Calculated properties

gas-phase dissociative electron attachment e⁻ + MoCl2(PMe3)2 → MoCl2(PMe3)⁻ + PMe3 by B2GP-PLYP-D3(BJ)//ωB97X-D3(BJ) (remark: not checked against measurements; a ground state's spin is unsure) → thermochemical threshold energy at 0 K 0.82 eV
gas-phase dissociative electron attachment e⁻ + Ta(NtBu)(OH)2 → Ta(NtBu)(OH) + OH⁻ by r2SCAN-D4//ωB97X-D3(BJ) (remark: not checked against measurements) → thermochemical threshold energy at 0 K 3.95 eV
gas-phase ion-pair formation e⁻ + RuCpH → RuCp⁺ + H⁻ + e⁻ by r2SCAN-D4//ωB97X-D3(BJ) (remark: not checked against measurements) → thermochemical threshold energy at 0 K 8.30 eV
gas-phase dissociative electron attachment e⁻ + V(NEtMe)3 → V(NEtMe)2⁻ + NEtMe by ωB97M-V//ωB97X-D3(BJ) (remark: not checked against measurements) → thermochemical threshold energy at 0 K 2.77 eV
gas-phase dissociative ionization e⁻ + S(OH)(OEt) → S(OEt)⁺ + OH + 2 e⁻ by r2SCAN-D4//ωB97X-D3(BJ) (remark: not checked against measurements) → thermochemical threshold energy at 0 K 11.50 eV
neutral loss of SiH3 on electron ionization of gas-phase As(SiH3)2 (giving rearranged As(SiH3)⁺ + 2e⁻) by ωB97M-V//ωB97X-D3(BJ) (remark: not checked against measurements) → thermochemical threshold energy at 0 K 10.91 eV
gas-phase DEA channel BF2(OH) + e⁻ → BF2 + OH⁻ by PBE0-D3(BJ)//ωB97X-D3(BJ) (remark: not checked against measurements) → thermochemical threshold energy at 0 K 4.69 eV
WCl5⁻ + C2H4 channel of dissociative attachment to WCl5(C2H4) in the gas phase by r2SCAN-D4//ωB97X-D3(BJ) (remark: not checked against measurements) → thermochemical threshold energy at 0 K -2.78 eV
reaction VO2(g) + e⁻ → VO⁺(g) + O⁻(g) + e⁻ by ωB97M-V//ωB97X-D3(BJ) (remark: not checked against measurements; unsure, as CCSD(T) disagrees) → thermochemical threshold energy at 0 K 11.09 eV
gas-phase electron-impact dissociative ionization SeCl(NCO) + e⁻ → NCO⁺ + SeCl + 2e⁻ by B2GP-PLYP-D3(BJ)//ωB97X-D3(BJ) (remark: not checked against measurements) → thermochemical threshold energy at 0 K 14.26 eV
gas-phase dissociative electron attachment e⁻ + WCl5(NEtMe) → WCl4(NEtMe) + Cl⁻ by ωB97M-V//ωB97X-D3(BJ) (remark: not checked against measurements; far from the other functionals) → thermochemical threshold energy at 0 K -1.62 eV
dissociative electron attachment to gas-phase TeO2(OH)2 yielding O⁻ and TeO(OH)2 by PBE0-D3(BJ)//ωB97X-D3(BJ) (remark: not checked against measurements) → thermochemical threshold energy at 0 K 0.67 eV
gas-phase EI fragmentation SiOClBr + e⁻ → [SiOCl]⁺ + Br + 2e⁻ by B2GP-PLYP-D3(BJ)//ωB97X-D3(BJ) (remark: not checked against measurements) → thermochemical threshold energy at 0 K 12.81 eV
gas-phase reaction e + HfHCl2 → HfCl2 + H⁺ + 2e by r2SCAN-D4//ωB97X-D3(BJ) (remark: not checked against measurements) → thermochemical threshold energy at 0 K 16.76 eV
gas-phase dissociative ionization e⁻ + BH2(NHMe) → BH(NHMe) + H⁺ + 2 e⁻ by ωB97M-V//ωB97X-D3(BJ) (remark: not checked against measurements) → thermochemical threshold energy at 0 K 18.02 eV
the gas-phase ion-pair formation e⁻ + MoHF → MoH⁺ + F⁻ + e⁻ by CCSD(T)//ωB97X-D3(BJ) (remark: not checked against measurements) → thermochemical threshold energy at 0 K 9.31 eV